Computed values

ωB97X-D3(BJ) predicts that gaseous NbBr5 (name: niobium pentabromide) has a shortest Nb–Br bond length (central atom to ligand) of 2.401 Å, a longest Nb–Br distance from the central atom to a ligand of 2.450 Å, a smallest ∠(Br–Nb–Br) of 90 ° and a widest Br–Nb–Br angle of 180 °.